Computed values

1. BaTiO3(001) thin-film capacitor (polar tetragonal P4mm phase) with Co-terminated CoAl(001) electrodes at zero bias (short circuit), 16 cation planes thick, ending in TiO2 below and BaO above, CsCl-type CoAl strained to fit the film, abrupt single-domain model, polarized away from the top interface: r²SCAN+rVV10 (remark: not checked against measurements) perpendicular strain ε⊥ at the centre of the film, measured from bulk with the same in-plane lattice -0.5 %, average out-of-plane polar displacement of cations relative to anions in the bulk 0.14 angstrom
2. (0001)-oriented wurtzite-type GaN between B-terminated TiB2(0001) electrodes at zero bias, 8 cation planes thick, AlB2-type TiB2 strained to fit the film, abrupt single-domain model: r²SCAN+rVV10 (remark: not checked against measurements; the electrode is strained by up to 5.2%) perpendicular strain ε⊥ at the centre of the film, measured from bulk with the same in-plane lattice 0.1 %